First-principles data

According to DFT-HSE06, Ta$_2$ZrC$_3$ (No. 129) has a calculated energy gap of 0.00 eV.
According to DFT-PBEsol, CsPbInCl$_6$ (No. 149) (under uniaxial strain of -0.8% in the [11$\bar{2}$0] direction) has a calculated energy gap of 3.32 eV.
At the HSEsol level, GeC (germanium carbide) (No. 187) shows a calculated energy gap of 1.19 eV.
At the optB86b-vdW+SOC level, HfMoPt$_4$ (No. 47) shows a calculated energy gap of 0.00 eV.
According to revTPSS, Sn$_2$TaNbO$_7$ (No. 8) (under uniaxial strain of +3% in the [001] direction) has a calculated energy gap of 1.74 eV.
At the optB86b-vdW level, Ga$_6$AlAsSb$_6$ (No. 44) (+1% strain along the [100] axis, no transverse cell relaxation) (remark: doubtful: the gap is so narrow that the bands may be crossed or inverted) shows a calculated energy gap of 0.03 eV.
According to HISS, LiHf$_4$InC$_2$ (No. 187) has a calculated energy gap of 0.00 eV.
At the TASK level, ScSi$_2$NbO$_8$ (No. 119) shows a calculated energy gap of 3.78 eV.
According to DFT (LDA), KSe$_8$ (No. 139) has a calculated energy gap of 0.00 eV.
At the WC level, BaMgAg$_2$In$_2$ (No. 164) shows a calculated energy gap of 0.00 eV.
At the DFT-r2SCAN level, Y$_4$AsBiSb$_2$ (No. 65) shows a calculated energy gap of 0.00 eV.
According to DFT-HSE06, CdGaAlSe$_3$Te (No. 1) has a calculated energy gap of 2.52 eV.
At the SCAN level, PbCdSSe (P63mc) (on the lattice of HgCdSSe) shows a calculated energy gap of 0.82 eV.
According to DFT-HSE06, Mn$_5$Fe$_3$N$_2$ (No. 139) has a calculated energy gap of 0.00 eV.
At the LDA (VWN) level, Zr$_5$TiSn$_2$ (No. 139) shows a calculated energy gap of 0.00 eV.
According to MS1, LaNiSi$_2$ (No. 166) (in the SrNiSi$_2$ lattice) has a calculated energy gap of 0.00 eV.